Q: What does r2SCAN on HSE06 geometries give for Y on Hf's site next to interstitial Cu in monoclinic HfO2 [P21/c] (charge -1, spin 1/2, about C1 symmetry, nucleus: Hf with 7 O at 2.04 to 2.26 Å, 4.28 Å from the atom with the most spin) (remark: this charge is never the stable one)?
A: The net spin on the atom (in its Voronoi cell) is 0.021 electrons.